Calculations on orthorhombic Pb₃SnS₂Se₂ in Cmmm, No. 65 (at 4 GPa) with r2SCAN yield a lowest zone-center optical phonon frequency (negative if imaginary) of -68.03 1/cm. With r2SCAN, we obtain for monoclinic Na₂YBiTe₃Se in Pm, No. 6 (-2% biaxial strain in the (010) plane) a lowest zone-center optical phonon frequency (negative if imaginary) of 44.17 1/cm, a mean clamped-ion dielectric constant of 8.372 and a polarization-averaged long-wavelength refractive index of 2.893. With PBEsol, we obtain for trigonal KGeP in P3m1, No. 156 a lowest zone-center optical phonon frequency (negative if imaginary) of 97.43 1/cm. With PET-OMat-S (machine-learned potential), we obtain for BaTiIrIn in F-43m a lowest zone-center optical phonon frequency (negative if imaginary) of 56.80 1/cm.